Calculations on the gas-phase ligand-exchange reaction TaH(CH3)2Cl2 + SiH4 → TaH2(CH3)Cl2 + SiH3CH3 with CCSD(T)//ωB97X-D3(BJ) (remark: not checked against measurements) yield a molar reaction enthalpy ΔrH at T = 298 K of 11.3 kJ mol⁻¹. Calculations on the gas-phase protolysis Ru(MeCp)2 + HI → Ru(MeCp)I + MeCpH (MeCpH: 1-methylcyclopentadiene) with r2SCAN-D4//ωB97X-D3(BJ) (remark: the same calculation in ωB97M-V missed its lab check on transition metals' reaction enthalpies) yield a molar reaction enthalpy ΔrH at T = 298 K of 162.5 kJ mol⁻¹.